crystal & symmetry & case & theory & remark & result \\
\hline
TiSiO4 & F-43m & V_Si⁰ center, 24-atom simulation cell, with respect to the elemental phases & MACE-MPA-0 (machine-learned potential) & - & E_form 15.8 eV \\
Sc2TiRu3Si3(010) slab & Amm2 & t_film = 17.4 Å & rev-vdW-DF2 & doubtful: it includes the strain energy of another functional's geometry & surface formation energy 2.4 J/m² \\
SrPbZnReO6 & I-4 & - & HSE06 & - & largest on-site spin moment 0.885 Bohr magnetons \\
Mg3Ru3Ga2B & P31m & Hg_Ga center, 1 out of 6 & LDA & doubtful: it includes the strain energy of another functional's geometry & energy of substitution 1.0 eV \\
Sc4CoAl3 & P4/mmm & Ir substituting for Co, 1 in 4 & PBEsol+DMFT & - & highest long-lived on-site d-electron moment in the paramagnetic (PM) phase 0.684 Bohr magnetons; largest instantaneous d-electron local moment 1.559 Bohr magnetons \\
ordered CuZn1.5Hg0.5BSe4 & C2 & - & r²SCAN & - & theoretical band gap Eg 0.9 eV \\
CaLaAgTe3 & P21/m & (010) surface, 10.8 Å film & r²SCAN & - & CBM depth below vacuum 3.9 eV \\
YB6 & Pm-3m & - & r2SCAN-L & - & electronic DOS in a window of about ±0.4 eV centered on the Fermi energy 0.124 states/eV per atom \\
Fe4Ir7Ni & P-3m1 & Ru_Fe center (site 1 of 2), 25% Ru-doped & PBEsol+DMFT & - & highest long-lived on-site d-electron moment in the paramagnetic (PM) phase 1.946 Bohr magnetons; largest instantaneous d-electron local moment 2.486 Bohr magnetons \\
pyrochlore In2Si2O7 & - & Co_Si center, 1 out of 8 & PBEsol & - & total magnetization of the cell 1 Bohr magnetons; largest on-site spin moment 0.684 Bohr magnetons \\
Cs2IrCl4IBr & I4mm & - & PBEsol & - & theoretical band gap Eg 0.0 eV \\
BaIrGe & P2_13 & - & vdW-DF & doubtful: it includes the strain energy of another functional's geometry & formation energy -0.6 eV/atom \\